compound, space group, method, volume [Å3/atom]
Cu2ZnO4 (copper zinc oxide), "I41/amd, No. 141", r2SCAN+U, 10.9
Rb3InSb2 (rubidium indium antimonide), "Ibam, No. 72", r2SCAN, 44.0
potassium tetratitanate, "C2/m, No. 12", r2SCAN, 13.3
ordered Mg0.25Zn0.75Se, "I-42m, No. 121", r2SCANh, 23.6
WSi, P213, r2SCAN, 14.3
La3BiO6, C2/m, r2SCAN, 16.4
Dy2Ni12As7, P-6, r2SCAN, 13.5
Al4C2SeS, "P3m1, No. 156", rev-vdW-DF2, 16.1